Computed values

[MS2] ScWN3 (C2/c): formation enthalpy = -0.94 eV atom⁻¹